We ran LAK on r2SCAN geometries on an O atom (neighbours In at 2.10 Å (which has 5 O), In at 2.17 Å (5 O), In at 2.26 Å (6 O), In at 2.35 Å (6 O); 2.31 Å from the defect) at an O vacancy (charge +2; the missing O was bonded to 2 In and 2 Ga; nearest metals In at 2.3 Å, Ga at 2.5 Å, In at 2.6 Å, Ga at 3.0 Å and Ga at 3.3 Å) in a-InGaZnO<sub>4</sub> at a low density of 5.53 g/cm³ (remark: such values missed their lab check; a learned potential made the glass) and found that its C_Q(¹⁷O) is 2.35 MHz and its electric field gradient asymmetry parameter is 0.76.